First-principles data

At the PET-OMAD-S (machine-learned potential) level, CaMgSb (I4/mmm, no. 139) shows a mean atomic volume of 25.9 Å³ per atom.
At the MACE-MPA-0 (machine-learned potential) level, Ta2Pd3Ag (P4mm, no. 99) (remark: without LO-TO splitting) shows a highest Γ-point phonon frequency of 194 1/cm.
According to SevenNet-l3i5 (machine-learned potential), GaSb3As4 (P-3m1) (remark: without LO-TO splitting) has a highest Γ-point phonon frequency of 140 1/cm.
According to PET-MAD-S 1.6 (machine-learned potential), CuGa2AsSe2 (I-4m2, no. 119) has a lowest Γ-point phonon frequency excluding acoustic modes (imaginary reported as negative) of 61.81 1/cm, a direction-averaged lattice contribution to the thermal conductivity at 300 K of 8.327 W/mK, an in-plane (⊥ c) lattice thermal conductivity at 300 K of 9.451 W/mK, a c-axis lattice thermal conductivity at 300 K of 6.079 W/mK and a mean κ_lat of the monoisotopic crystal at T = 300 K of 8.431 W/mK.
According to PET-MAD-S 1.6 (machine-learned potential), Hg5S3Te2 (I-4m2) has a lowest Γ-point phonon frequency excluding acoustic modes (imaginary reported as negative) of 15.59 1/cm.
According to HSEsol, NiPtSn2 (P-3m1) (on the lattice of NiPtBi2) has a density of states within about 0.2 eV of the Fermi energy of 0.363 states/eV per atom and a Fermi-surface average of v_F of 10.58 10⁵ m/s.
According to rVV10, HfTaSe2Te2 (P2/m) (remark: without LO-TO splitting) has a highest Γ-point phonon frequency of 210 1/cm.
According to DFT (r2SCAN), NaRuF6 (P312, no. 149) has a lowest Γ-point phonon frequency excluding acoustic modes (imaginary reported as negative) of 73.47 1/cm.
According to HSE12s, LaAu2ZnGa (I-4m2) (on the lattice of SrAu2ZnGa) has a calculated bandgap of 0.00 eV.
According to hybrid DFT (HSE06), RbAgCdTe2 (I-4m2, no. 119) (at the lattice parameters of RbNaCdTe2) has a mean distance to the closest neighbouring atom of 3.150 Å and an average distance from the Ag site to its 4 nearest neighbors of 2.931 Å.
According to optB86b-vdW, IrPtGeSi (Pmn21, no. 31) has a mean atomic volume of 15.5 Å³ per atom.
According to GLLB-SC, TiSi3C4 (Amm2, no. 38) ((001) in-plane biaxial strain of +2%, no out-of-plane cell relaxation) has a calculated bandgap of 2.70 eV.
At the MACE-MPA-0 (machine-learned potential) level, MgAgInAl (Cm) shows a lowest Γ-point phonon frequency excluding acoustic modes (imaginary reported as negative) of 84.69 1/cm.
According to optPBE-vdW, ordered YCoSi0.5Ge0.5 (Imma, no. 74) has a formation energy per atom of -0.70 eV atom⁻¹.
At the HSE03 level, CrB3 (R-3m, no. 166) (remark: doubtful: the average over energy may be far from the value at the Fermi level itself, and can even change the other way) shows a density of states within about 0.2 eV of the Fermi energy of 0.082 states/eV per atom.
At the rVV10 level, PbCdBr2I2 (C2/m) (+2.25% shear strain between [010] and [001]) shows a strain energy of 0.617 meV atom⁻¹ and a shear component of the stress tensor of 0.243 GPa.
According to DFT (PBEsol), cubic double perovskite Sr2AlTaO6 (at 2 gigapascals) (remark: without LO-TO splitting) has a highest Γ-point phonon frequency of 871 1/cm.
At the DD-RSH-CAM level, LiAgGa2S4 (I-4) (on the lattice of LiAgGa2Se4) shows a calculated bandgap of 3.29 eV.
According to PET-OMat-S (machine-learned potential), Mg3Si2 (P4/mbm, no. 127) has an incompressibility of 60 GPa.
According to LDA (VWN), ZrNi4Sn (F-43m) has a calculated bandgap of 0.00 eV.
According to MS-PBEl, TiTaCr4 (F-43m, no. 216) has a mean atomic volume of 13.3 Å³ per atom.
According to DFT (PBEsol), Na2Li2SnO4 (C2/m, no. 12) (uniaxial [100] strain of +1.5%) has a strain energy of 0.883 meV atom⁻¹ and an axial stress under uniaxial loading (tensile positive) of 1.593 GPa.
According to HISS, LaRu2SiAs (I4mm) has a C33 of 179.4 GPa, a C44 of 96.95 GPa, a Voigt-Reuss-Hill Poisson ratio ν_VRH of 0.212, a polycrystalline longitudinal elastic wave velocity v_l of 5.755 km/s, a speed of sound (shear waves, polycrystal) of 3.479 km/s and an elastic-constant Debye temperature T_D of 438.8 K.
According to PET-OMat-S (machine-learned potential), SbGa2Al3As6 (P3m1, no. 156) (remark: without LO-TO splitting) has a highest Γ-point phonon frequency of 350 1/cm.
At the DFT (LDA) level, ZrHgTe2 (R-3m, no. 166) (remark: doubtful: it includes the strain energy of another functional's geometry) shows a formation energy per atom of -0.54 eV atom⁻¹.
At the DFT (r2SCAN) level, Tl2PdCl3Br (Amm2, no. 38) (uniaxial [001] strain of -1.6%) shows a cell parameter a of 4.258 Å, a unit-cell parameter b of 10.50 Å, a unit-cell edge length c of 9.899 Å, a crystal density of 5.264 g/cm³, a mean distance to the closest neighbouring atom of 2.611 Å and a shortest center-to-vertex distance in the Cl coordination polyhedron of 2.316 Å.
According to DFT (r2SCAN), TiVC (I41md, no. 109) has a density of states within about 0.4 eV of the Fermi energy of 0.658 states/eV per atom.
At the DFT (r2SCAN) level, LaLuNSeF (C2/m, no. 12) shows a mean La–neighbor distance (3 nearest neighbors) of 2.417 Å and a mean Lu–neighbor distance (3 nearest neighbors) of 2.272 Å.
At the DFT (PBEsol) level, VZn3 (Cmcm, no. 63) shows a net magnetization of 0.18 μ_B/atom.
At the rVV10 level, Ca3Tl3SeS2Cl3 (Cm, no. 8) (uniaxial [100] strain of -1%) (remark: without LO-TO splitting) shows a highest Γ-point phonon frequency of 245 1/cm.
According to hybrid DFT (HSE06), rock salt InN (Fm-3m, no. 225) (remark: doubtful) has a calculated bandgap of 1.06 eV. As measured, InN (P63mc) has a band gap of 0.7 eV (300 K, direct).
According to DFT (LDA), Al3PSb2 (P3m1, no. 156) has a calculated bandgap of 0.19 eV.